DFT results

Q: What does r²SCAN give for Sc3CrO6 (R-3)?
A: The enthalpy of formation is -3.51 eV per atom.

Task: estimate the r²SCAN result for KLa2NbO6 (C2/m).
Answer: maximum directional lattice thermal conductivity at 300 K from the Boltzmann transport equation with r2SCAN 4.59 W/m-K

Q: What does strained cells' stresses (r²SCAN) give for Cu2CdSiTe2S2 (C2)?
A: The longitudinal modulus used as AMSET input is 101 GPa.

Task: estimate the r²SCAN result for Sc5Se3 (Pnma).
Answer: calculated band gap 0.00 eV